DFT results

crystal  system  theory  remark  ⁶⁹Ga quadrupolar coupling constant CQ [MHz]  spin density integrated over the atom's Voronoi cell [electrons]
GaN  Mn-vacancy pair (MnGa–VGa), charge -2, spin 3/2, about Cs symmetry, nucleus: Ga with 4 N at 1.94 to 1.96 Å, 3.21 Å from the atom with the most spin, mean of 2 alike  PBEsol on HSE06 geometries  may be spin-contaminated  4.95  0.004